crystal, symmetry, case, theory, remark, N(E) within ~0.2 eV of EF [states/eV per atom]
Sn (elemental tin), Pa-3, "(110) facet, 6.4 Å film", HSE06, doubtful, 0.398